First-principles data

We ran r2SCAN+rVV10 on a (0001)-oriented trigonal InSiS$_{3}$ surface (space group #162) (3 S termination above Si, from the bulk band edges) and found that its electron affinity is 4.76 eV.

We ran r2SCAN with HSE06 band edges on an As substitutional on P in orthorhombic mercury phosphide (HgP$_{2}$) (space group #33) (Wyckoff site 4a, (x, y, z) = (0.01, 0.73, 0.15), atomic chemical potentials minimizing the defect formation energy) (remark: further charges may be stable) and found that its formation energy with Fermi level at valence band top (charge +2) is 0.35 eV and its formation energy with Fermi level at valence band top (charge 0) is 0.18 eV.